- aqueous-phase F⁻ attack that cleaves the Si–N bond of the SiN_x model cluster Si(NH2)2(OH)-NHSiH3, 6 further explicit waters, etchant at 1 mol/L, associative path: ωB97M-V/C-PCM//B3LYP-D4 (remark: this method missed its lab check; in ωB97M-V/SMD it lies below a neighboring minimum, so is no barrier from that side) ΔG(isolated reactants → TS3) at 25 °C with Si-N bond breaking and H transfer in TS3 46.8 kJ/mol
- SiH2(ads) → SiH(ads) + H(ads) on Ti5Si3(0001) with mixed Si/Ti termination: optB88-vdW//rev-vdW-DF2 (remark: not checked against measurements; the program warned about an electronic state) reaction energy relative to isolated adsorbed species, without coadsorbate interactions -0.84 eV
- polar o-ZrO2 with 6.25% of the cations replaced by Sr and 3.12% of the O sites left vacant as compensation, (001) film at -2% biaxial strain, one quasi-random Zr30Sr2O62 cell, uniform polarization reversal with oxygen crossing the cation planes, through Pbcm: r2SCAN+rVV10 (remark: this method missed its lab check; real films switch at far lower fields) intrinsic E_c from the steepest slope of the path (forward) 16.6 MV/cm, homogeneous-switching coercive field from the path's steepest slope, backward 16.9 MV/cm
- Si(100)-(2×1), with one NH2 and one H on each dimer, and every NH2 on the same side of the row, band of the rock of CH3 bonded to N (mixed with the rock of CH3 bonded to C; the lower in wavenumber of 2 such; 6 modes per cell) at the reacting site after the step N-H* + Hf(NEtMe)4 → N-Hf(NEtMe)3* + HNEtMe, 1.2 nm² cell: r2SCAN+rVV10 (remark: not checked against measurements; the product may have lower forms) IR intensity per cell with the field normal to the surface 3.1 km/mol
- the aqueous cleavage of the Si-O bond of Si(OH)3-OSiH3 (a cluster model of SiO2) by H3PO4, 4 further explicit waters, etchant at 1 mol/L, associative path: ωB97M-V/SMD//B3LYP-D4 (remark: this method missed its lab check; the change with temperature is unreliable) ΔG‡(80 °C, largest rise from reactants or any earlier minimum) 84.7 kJ/mol, log10 k (Eyring, per bond, k in s⁻¹, 80 °C, 1 M etchant) 0.3, ΔG‡(160 °C, largest rise from reactants or any earlier minimum) 103.1 kJ/mol, log10 k (Eyring, per bond, k in s⁻¹, 160 °C, 1 M etchant) 0.5
- amorphous Ga-Zn oxide (Ga:Zn = 2:1), O atom (bonded to 3 Ga; 3.11 Å from the defect) at an O vacancy (charge +2; the missing O was bonded to 2 Ga and 1 Zn; nearest metals Zn at 1.9 Å, Ga at 1.9 Å, Ga at 3.0 Å, Zn at 3.3 Å and Ga at 3.5 Å): LAK on r2SCAN geometries (remark: such values missed their lab check; a learned potential made the glass) oxygen-17 quadrupolar coupling C_Q 4.24 MHz
- Ca:Hf0.5Zr0.5O2 in the antipolar Pbca phase, 6.25 cation% Ca, with compensating V_O on 3.12% of O sites, clamped to the polar phase's (111) plane at +2% biaxial strain, in its own lowest orientation, one quasi-random Hf15Zr15Ca2O62 cell: PBEsol (remark: not checked against measurements) shortest cell edge in the pseudocubic setting 5.061 angstrom, middle pseudocubic lattice parameter 5.134 angstrom, long-axis lattice parameter of the pseudocubic cell 5.289 angstrom
- 2H-MoS2 (space group P63/mmc) doped with 2.3×10²¹ cm⁻³ chlorine occupying 6.25% of the sulfur sites, bulk layered crystal, periodic array of neutral dopants, at the undoped r2SCAN+rVV10 lattice, site symmetry 3m, no spin-orbit coupling: TASK on r2SCAN+rVV10 geometries (remark: not checked against measurements; another form is close in energy, and other methods may prefer it; its carriers are neither clearly free nor bound) calculated mean energy of the majority-spin in-gap impurity band above the valence band maximum 0.97 eV, calculated bottom of the majority-spin impurity band in the band gap, measured from the valence band maximum 0.60 eV, calculated upper limit of the majority-spin band of impurity gap states above the valence-band maximum (VBM) 1.39 eV, fractional occupation of the majority-spin impurity band in the band gap 81 %, in-gap IB weight on Cl (majority spin, ↑) 9 %, contribution from the neighbours of Cl to the impurity band in the band gap (majority spin) 76 %
- reaction Cu(P(CH3)3)(Cp)* → Cu(Cp)* + P(CH3)3* on Al-terminated θ-CuAl2(001) precovered with 16.4 H per nm², 1.83 nm² cell: harmonic transition-state theory on optB88-vdW//rev-vdW-DF2 (remark: the same calculation in rev-vdW-DF2 missed its lab check on clean surfaces' barriers; the surface itself rearranges; the layer rearranges into a higher form than its reference, and a lower one may exist; may include a further rebuilding of the surface; may be too fast, as any rise to the separated fragments isn't counted) lg(k_fwd/s⁻¹) at 200 °C 8.6, lg(k_fwd/s⁻¹) at 300 °C 9.4, lg(k_fwd/s⁻¹) at 400 °C 9.9, log10 of the reactive sticking coefficient at 300 °C, neglecting site blocking by the layer -2.0
- reaction 2 WOCl4(g) + 6 HI(g) → W(s) + WO2Cl2(g) + 3 I2(g) + 6 HCl(g): optB88-vdW//rev-vdW-DF2 (remark: this method missed its lab check, putting depositions too far uphill) ΔE_elec of reaction 2.15 eV, thermodynamic driving force as ΔG of reaction at 200 °C, each gas at 1 bar 0.99 eV, thermodynamic driving force as ΔG of reaction at 300 °C, each gas at 1 bar 0.74 eV, thermodynamic driving force as ΔG of reaction at 400 °C, each gas at 1 bar 0.48 eV
- hydroxylated α-Al2O3(0001), with 15.3 bridging OH per nm², reaction O-H* + (O)2BCl* → (O)3B* + HCl (later ligand exchange; following O-H* + BCl3 → O-BCl2* + HCl and then O-H* + O-BCl2* → (O)2BCl* + HCl; the grafted B is bonded to two O and one OH of the surface), 1.37 nm² cell: transition-state theory on r2SCAN+rVV10 (remark: this method missed its lab check on barriers; the products lie above the transition state) common logarithm of the reaction rate constant over the barrier (s⁻¹) at T = 100 °C 10.4, common logarithm of the reaction rate constant over the barrier (s⁻¹) at T = 200 °C 10.9, common logarithm of the reaction rate constant over the barrier (s⁻¹) at T = 300 °C 11.3, common logarithm of the reaction rate constant over the barrier (s⁻¹) at T = 400 °C 11.5
- PtSi (Pnma), free-standing 1.17 nm diameter [100] nanowire, 40 atoms per repeat, as Pt20Si20, 300 K, current along the wire: PBEsol + non-self-consistent spin-orbit coupling on rescaled r2SCAN geometries (remark: not checked against measurements; partly reconstructed from the ideal cut) conductance in the ballistic limit 4.40 G₀, area-normalized ballistic conductance 0.320 ×10¹⁵ S/m², per-area ballistic conductance ratio (G/A)/(G/A)_bulk 0.710, bulk-normalized conductivity (CRTA, same τ as bulk) 0.263
- Pt(111) (clean surface), ordered monolayer of the phosphonic acid C11H26NO3P (R-PO(OH)2 → RPO3H* + ½ H2, R = 11-aminoundecyl): r2SCAN+rVV10 on rev-vdW-DF2 geometries (remark: not checked against measurements; a small difference, which magnifies errors; at one density or more, includes a rearrangement of the surface) incremental reaction energy per added molecule (4.28 → 5.00 nm⁻², negative if exothermic) -2.6 eV
- diamond-cubic Ge (Fd-3m), P on Ge's site next to interstitial O, at the measured lattice, charge +1, Cs symmetry: PBEsol length of the O–P bond at the defect center in a supercell of 64 lattice sites with single-k-point sampling 1.586 angstrom
- cluster of 5 Bi atoms on Ag(111), unreacted with the surface: r2SCAN+rVV10 (remark: this method missed its lab check) relative energy of the upright or heaped isomer with respect to the flat-lying isomer 0.94 eV
- wurtzite ZnO doped with 25% Ca on the cation sites, (0001) film at +3% biaxial strain, one quasi-random Zn36Ca12O48 cell, single domain: PBEsol (remark: the same calculation in r2SCAN+rVV10 missed its lab check) effective piezoelectric coefficient d33,f of a clamped film along the film normal 17.70 pm/V
- SrHfO3-based perovskite alloy with 1 Zn on the Hf sublattice and 2 La on the Sr sublattice per 8 formula units, lowest arrangement found, stress-free, space group P1, pseudocubic axes a ≤ b ≤ c: PBEsol (remark: the same calculation in r2SCAN+rVV10 missed its lab check) soft-mode frequency ω_s in the a direction 127 1/cm, soft-mode frequency along the b axis 226 1/cm, soft-mode frequency along the c axis 213 1/cm, soft-mode share of the a-axis lattice permittivity 0.17, b-axis soft-mode contribution normalized to the b-axis ionic dielectric constant 0.13, soft-mode fraction of the ionic dielectric tensor component ε_ion,cc 0.07
- single adatom of In on a one-layer-thick MoTe2 sheet: PBEsol (remark: the same calculation in r2SCAN+rVV10 missed its lab check on metal adatoms) E_ads (vs. isolated atom, negative = bound) -1.286 eV
- reaction H2O* → OH* + H* on Mo(110) with 1.1 toluene per nm² preadsorbed, 1.75 nm² cell: RPBE//rev-vdW-DF2 (remark: not checked against measurements) reaction energy relative to isolated adsorbed species, without coadsorbate interactions -1.17 eV
- amorphous In-Ga-O with In:Ga = 1:2, O atom (bonded to 1 In and 2 Ga at 1.83 to 2.10 Å), defect-free, quenched sample 4: r2SCAN with semicore states (remark: such values missed their lab check; a learned potential made the glass) oxygen-17 quadrupolar coupling C_Q 5.92 MHz
- reaction Rh(acac)(cod)* → Rh(cyclo[CCH2CH2CHCHCH2CH2CH])(acac)* + H* on Rh(211) precovered with 11.2 H per nm², 1.78 nm² cell, acac: acetylacetonate, cod: 1,5-cyclooctadiene: harmonic transition-state theory on optB88-vdW//rev-vdW-DF2 (remark: the same calculation in rev-vdW-DF2 missed its lab check on clean surfaces' barriers; may be too fast, as any rise to the separated fragments isn't counted) lg(k_fwd/s⁻¹) at 200 °C 12.6, lg(k_fwd/s⁻¹) at 300 °C 12.8, lg(k_fwd/s⁻¹) at 400 °C 12.8, log10 of the reactive sticking coefficient at 300 °C, neglecting site blocking by the layer 0.0
- alpha-SnO (P4/nmm), K on Sn's site next to a vacancy of O, charge +1: r2SCAN (remark: such values missed their lab check) oxygen 1s initial-state core-level shift (CLS) in binding energy with respect to the pristine crystal, for the one atom with the lower value among 2 inequivalent types 2.4 Å from the center of the defect -0.15 eV, O 1s BE shift vs. defect-free bulk in the initial-state approximation (single atom 2.4 Å from the defect centre, higher-valued of 2 environments at this distance) -0.09 eV, oxygen 1s initial-state core-level shift (CLS) in binding energy with respect to the pristine crystal, for the one atom with the lower value among 2 inequivalent types 3.1 Å from the center of the defect -0.27 eV, O 1s BE shift vs. defect-free bulk in the initial-state approximation (single atom 3.1 Å from the defect centre, higher-valued of 2 environments at this distance) 0.19 eV, O 1s initial-state CLS (binding-energy scale, perfect-crystal reference) of one atom at a distance of 3.2 Å from the defect centre 0.23 eV, O 1s initial-state CLS (binding-energy scale, perfect-crystal reference) of one atom at a distance of 4.1 Å from the defect centre 0.27 eV
- amorphous In-Zn-O with In:Zn = 2:1, Zn atom (bonded to 4 O; 3.50 Å from the defect) at an O vacancy (charge 0; the missing O was bonded to 3 In; nearest metals In at 1.9 Å, In at 2.0 Å, In at 2.5 Å, Zn at 3.0 Å and Zn at 3.1 Å): LAK on r2SCAN geometries (remark: such values missed their lab check; a learned potential made the glass) ⁶⁷Zn NMR quadrupolar coupling parameter C_Q -16.9 MHz
- bixbyite In2O3, Mo-on-In substitution paired with a F interstitial, charge +1, spin 1/2, on the In site with 6 O at a mean 2.19 Å, about C1 symmetry, nucleus: Mo with 6 O at 1.85 to 2.18 Å and 1 F at 2.07 Å, part of the defect and with the most spin: DD-PBE0 on HSE06 geometries (remark: transition-metal guests' couplings missed their lab check; the orbital term is left out, and may be large) isotropic ⁹⁵Mo hyperfine coupling a 101 MHz, molybdenum-95 axial hyperfine coupling b (A∥ = a + 2b) 34.8 MHz
- TeO2 in the amorphous state, reaction Te-O + H2O → Te-OH + H-O of one molecule with one Te-O bond, at one 2.13 Å bond picked for a low transition state, with the attacked Te bonded to 4 O, and the leaving O to 2 Te at an angle of 112° to the bond: rev-vdW-DF2 on r2SCAN+rVV10 geometries (remark: barely checked against measurements; a learned potential made the glass; other bonds change too; probably about 0.2 eV too low, to judge by coupled cluster on molecules; includes the molecule's move from another atom, where it may react more easily; a higher saddle may lie on the way) transition-state energy above the molecule's lowest state beside the bond 0.46 eV
- HfZrO4 (Pc), Zn on Hf's site, net spin 1 μB at charge -1 and 0 μB at charge -2: r2SCAN (remark: one charge is never the lowest (negative U); this method missed its lab check) transition level ε(-1/-2) measured from the VBM 0.37 eV, transition level ε(-1/-2) measured down from the CBM 4.09 eV
- HfSiO4 (I41/amd), B on Si's site next to Si on Hf's site, charge -2, spin 1/2, about Cs symmetry, nucleus: B with 4 O at 1.46 to 1.54 Å, part of the defect, 2.41 Å from the atom with the most spin: HSE06 (remark: in a test radical the isotropic part was over 25% off the all-electron value) isotropic ¹¹B hyperfine coupling constant -0.52 MHz, b(¹¹B) (A∥ = a + 2b) 0.61 MHz
- Ti substituting for Mo at the coincidence interface of tetragonal MoSi2(110) with Ta-terminated WC-type TaN(0001), substituting on the most open Mo site, one solute atom per 0.71 nm², matched at 4:9 surface cells, rotated by 0.1°, TaN strained by 2.8% and 2.5%: r2SCAN (remark: not checked against measurements; an idealized interface, with no sites tried inside the TaN) segregation energy E_seg (zero: solute substituting in bulk MoSi2, negative: bound) -0.42 eV
- polar orthorhombic (Pca21) Hf0.5Zr0.5O2 with uncompensated vacancies on 3.12% of the O sites, (001) film at -2% biaxial strain, one quasi-random Hf16Zr16O62 cell, uniform polarization reversal with the polar and spacer layers swapping roles: r2SCAN (remark: not checked against measurements) E_reversed − E_initial (dopants fixed in place) 11.6 meV per formula unit, switched charge density along c divided by two (P_s) 59.2 μC cm⁻²
- α-GaN, Sc-on-Ga substitution paired with a Ga-site vacancy, charge 0, spin 3/2, about Cs symmetry, nucleus: Sc with 4 N at 1.99 to 2.11 Å, part of the defect, 4.63 Å from the atom with the most spin: PBEsol on HSE06 geometries Voronoi spin population of the atom 0.009 electrons
- the aqueous cleavage of the Zr-O bond of ZrF3-OSi(OH)3 (a cluster model of a silicate of Zr) by H3PO4, 3 further explicit waters, etchant at 1 mol/L, an alternative to the lowest path found, a path on which the metal first binds the new group: ωB97M-V/SMD//B3LYP-D4 (remark: this method missed its lab check; the metal has fewer neighbors than in many solids, so may react far more easily than its film; the metal may hold too few waters; ωB97M-V's barriers on metals are below measured ones; forms with a further bridge, which can be much lower, were left out) ΔG‡(25 °C, largest rise from reactants or any earlier minimum) 34.8 kJ/mol
- gas-phase dissociative ionization e⁻ + NiCl2(tmeda) → NiCl(tmeda)⁺ + Cl + 2 e⁻, tmeda: tetramethylethylenediamine: ωB97M-V//ωB97X-D3(BJ) (remark: not checked against measurements) thermochemical threshold at 0 K 9.75 eV